formula	system	method	remark	result
reaction WI₂(g) + e⁻ → WI⁺(g) + I(g) + 2e⁻	-	ωB97M-V//ωB97X-D3(BJ)	not checked against measurements; includes a large, rough spin-orbit shift	thermochemical threshold E_th(0 K) 10.75 eV
gaseous GeOCl⁻	singlet, anion of: chlorooxogermanium	ωB97X-D3(BJ)	-	harmonic normal-mode frequency no. 1 of 3 counted from the lowest 186 cm-1; harmonic normal-mode frequency no. 2 of 3 counted from the lowest 258 cm-1; harmonic normal-mode frequency no. 3 of 3 counted from the lowest 941 cm-1
Mg at the Ir Σ11 (113) symmetric tilt GB with [11̄0] tilt axis (fcc)	one segregated atom for every 0.86 nm² of boundary	r2SCAN	not checked against measurements	free-surface segregation energy, ΔE_seg^FS, relative to substitutional solute in bulk Ir, with the solute where cleavage leaves it (negative = segregation favored) -0.98 eV
a regular O atom near the interface of amorphous Al2O3 on ZnO(11-20)	3.1 Å into the amorphous Al2O3 from interface 1, total charge +1, reaction: O-H → H on another O, sought towards the channel's middle	HSE06 + transition-state theory with a kT/h prefactor	one path at one site in one model; not checked against measurements	log10(k_f/s⁻¹) with zero-point energy correction at 125 °C -0.1; log10(k_f/s⁻¹) with zero-point energy correction at 400 °C 5.5; log10(k_rev/s⁻¹) with zero-point energy correction at 125 °C 5.0; log10(k_rev/s⁻¹) with zero-point energy correction at 400 °C 8.5
amorphous Al₂O₃ film surface with an areal OH density of 7.2/nm²	reaction O-H* + MoCl5 → O-MoCl4* + HCl at a full inhibitor layer of acetylacetone (enol) (bound by Hacac + OH* → C5H7O2* + H2O; 3.6 per nm²), less one molecule per cell,, 1.11 nm² supercell, gas pressure 10 Pa	transition-state theory on optB88-vdW//r2SCAN+rVV10	not checked against measurements; from a constrained structure, not a true saddle; one patch of a glass that a learned potential made; the slab has a lower form; the top may be a constrained point on the way into the layer; with estimated vibrations	Arrhenius activation energy of the reaction from the adsorbed state at 400 °C 0.46 eV; log10 of the forward rate constant from the adsorbed state (s⁻¹) at 400 °C 6.9; base-10 logarithm of the reactive sticking coefficient, 400 °C -3.9
V_O in amorphous In-Ga-Zn-O (In:Ga:Zn = 1:3:6 at. ratio)	independent structural model 5 with 154 atoms	DD-PBE0	a learned potential made the glass; not checked against measurements	long-range migration barrier from the lowest-energy site, charge state +2 1.56 eV
reaction Cu(hfac)2* + O* → Cu(CF3C(O)CC(CF3)O)(hfac)* + OH* on Cu(111)	hfac: hexafluoroacetylacetonate	optB88-vdW//rev-vdW-DF2	this method puts whole depositions too far uphill	ΔE of reaction with adsorbates at infinite separation -0.12 eV
isolated neutral H–Ga diatomic system	lowest-energy spin-unrestricted solution found	scalar-relativistic r2SCAN	-	2M_S at R = 0.25 Å 2; 2M_S at R = 0.3 Å 2; 2M_S at R = 0.35 Å 2; 2M_S at R = 0.4 Å 2; 2M_S at R = 0.45 Å 2; 2M_S at R = 0.5 Å 2
4H-SiC(0001) with 1 ML of H (one atop each surface Si)	reaction Si-H* + MoO2Cl2 → Si-MoO2Cl* + HCl, 0.98 nm² supercell, gas pressure 10 Pa	transition-state theory on optB88-vdW//r2SCAN+rVV10	r2SCAN+rVV10 missed its lab check on sticking probabilities; a lower path may exist; on the hexagonally stacked one of this polytype's two terraces; with estimated vibrations	log10 of the net rate per site in s⁻¹ at 150 °C, ignoring competing reactions -28.3; log10 of the net rate per site in s⁻¹ at 250 °C, ignoring competing reactions -23.0; log10 of the net rate per site in s⁻¹ at 350 °C, ignoring competing reactions -19.4; log10 of the net rate per site in s⁻¹ at 450 °C, ignoring competing reactions -16.8
interstitial H near the interface of pseudomorphic Ge on Si(001)	2.7 Å into the Si from interface 1, bonded to 1 Ge + 1 Si at charge +1, bonded to 1 Si at charge -1	HSE06	one site in one model; this method missed its lab check	a_iso (29Si, atom with the most spin, q = 0) -112.6 MHz
GaN etching by aqueous HF₂⁻ plus NH₄⁺ (cluster Ga(OH)₂(H₂O)-NHGa(OH)₂(H₂O), Ga-N bond broken)	via initial addition of the incoming ligand to the metal, 1 M etchant as a preformed complex, 3 added explicit waters	r2SCAN-D4/SMD//B3LYP-D4	this method missed its lab check; includes the metal's uptake of water; the metal may hold too few waters; forms with a further bridge, which can be much lower, were left out	Gibbs energy change ΔG for forming the prereaction complex from the separated reactants at 25 °C -21.0 kJ/mol; Gibbs free energy of the first transition state (Ga-F bond formation) relative to the separated reactants at 25 °C -0.1 kJ/mol; ΔG(INT1) at 25 °C relative to separated reactants (scissile bond intact, incoming non-water ligand coordinated to the metal) -30.9 kJ/mol; relative free energy of TS2 at 25 °C (Ga-F bond formation, separated reactants taken as zero) -9.6 kJ/mol; Gibbs free energy change at 25 °C from the separated reactants to the second intermediate, with the bond intact and a new non-water ligand on the metal center -45.1 kJ/mol; Gibbs free energy of TS3 (Ga-N bond cleavage) relative to the separated reactants at 25 °C 8.0 kJ/mol
gas-phase dissociative ionization e⁻ + InCl(OEt) → InCl + OEt⁺ (rearranged) + 2 e⁻	-	PBE0-D3(BJ)//ωB97X-D3(BJ)	not checked against measurements	thermochemical threshold E_th(0 K) 7.37 eV
antiparallel ZrSe₂ bilayer undergoing an interlayer translation from the AbC AcB to the AbC BaC registry	biaxial strain ε = +4%, site order: bottom to top, uppercase = anion	rev-vdW-DF2	not checked against measurements; sensitive to the choice of valence shells	interlayer binding energy E_b 17.26 meV/Å^2; sliding barrier ΔE 14.26 meV per unit cell; energy barrier per unit area for interlayer sliding 1.072 meV/Å^2; theoretical shear strength for interlayer slip 239 MPa
rutile polymorph of TiO₂	(001) epitaxial film at a biaxial misfit strain of +0.5%, I212121 phase	r2SCAN+rVV10	not checked against measurements; its symmetry isn't settled	mean distance between titanium and its coordinating neighbours 1.957 Å; shortest Ti bond length 1.928 Å; ECoN(Ti) 6; Δr_max(Ti) from the ideal site 0.03 Å; Δr_max(O) from the ideal site 0.00 Å
isolated neutral Al–Sr diatomic system	lowest-energy spin-unrestricted solution found	scalar-relativistic r2SCAN	-	2M_S at R = 1.8 Å 1; 2M_S at R = 2 Å 3; 2M_S at R = 2.2 Å 3; 2M_S at R = 2.4 Å 3; 2M_S at R = 2.6 Å 3; 2M_S at R = 2.8 Å 3
isolated neutral Si–Co diatomic system	most stable electronic state found, E = 0 for the dissociated atoms	scalar-relativistic PBE0	not checked against measurements	interaction energy at a separation of 1.8 Å -1.472 eV; interaction energy at a separation of 2 Å -2.282 eV